HSE06 gives the carbon-sulfur pair (C<sub>O</sub>–S<sub>O</sub>) in monoclinic HfO<sub>2</sub> [P2<sub>1</sub>/c, #14] (remark: C_O–S_O(+6) may not be converged; a level of C_O–S_O may be missing) a μ<sub>spin</sub>(q = +6) of 0 μB.